Calculated properties

Compound & System & Functional & Remark & C 1s binding energy (referenced to the vacuum level of the adsorbate-free surface, calibrated to one measured line) [eV] \\
\hline
low-cristobalite SiO$_2$ (101) facet terminated by single silanols at 4.9/nm² & C atom (in C16H41N4Nb; bonded to 2 H, N and C; C-N 1.50 Å, C-C 1.51 Å) of reacted Nb(NtBu)(NEt2)3 (turned into C16H41N4Nb (with H2 from the slab, on O)), surface coverage 0.61 nm⁻² & PBEsol ΔSCF on r2SCAN+rVV10 geometries & its lab check passed, but had no case like this; other products may be lower & 290.80 \\